First-principles data

| Crystal | Space group | System | Method | Remark | Result |
|---|---|---|---|---|---|
| RbScTl2I6 | R3 | Pb_Tl (site 1 of 2), 1 in every 6 substituted | r2SCAN meta-GGA | - | maximum site-projected spin moment 0.647 Bohr magnetons |
| YBr3 | - | neutral Br vacancy in a sheet, 32-atom cell | DFT-LDA | doubtful: the cell's symmetry or starting geometry may have kept it from a lower structure | maximum site-projected spin moment 0.177 Bohr magnetons |
| Fe2TiO5 | C2/c | - | r2SCAN meta-GGA | - | maximum site-projected spin moment 3.839 Bohr magnetons |
| (110)-oriented CuMoO4 surface | Cmcm | 4.8-Å-thick slab | HISS | - | maximum site-projected spin moment 0.781 Bohr magnetons |
| FrOsF6 | R-3 | - | r2SCAN meta-GGA | - | maximum site-projected spin moment 1.675 Bohr magnetons |
| BaCrSeO6 | C2 | - | GGA-PBEsol | - | maximum site-projected spin moment 1.803 Bohr magnetons |
| InGa5AlAs7 | R3m | neutral Ga vacancy (site 1 of 5), 42-atom cell | AM05 | - | maximum site-projected spin moment 0.234 Bohr magnetons |
| LiUO3 | R3c | (11-20) surface, 8.1 Å film | PBEsol+SOC | doubtful: differences from other cells or methods may come from unequal k-meshes, smearings or other settings | maximum site-projected spin moment 0.780 Bohr magnetons; largest orbital moment magnitude on any atom 0.877 Bohr magnetons |
| Sr2MnZnO2S2 | Cm | - | GGA-PBEsol | - | maximum site-projected spin moment 3.559 Bohr magnetons |
| CoC4N2H8O4 | C2/m | atomically thin sheet, 2 layers thick | HSE06+D3 | - | maximum site-projected spin moment 2.725 Bohr magnetons |
| RbCaBrI2 | P21/m | S substituting for Br, 1 in 6 | r2SCAN meta-GGA | doubtful: the result may have an error that comes from the set-up or the analysis | maximum site-projected spin moment 0.726 Bohr magnetons |
| elpasolite K2NaFeF6 | - | - | PBEsol+U | - | maximum site-projected spin moment 4.273 Bohr magnetons |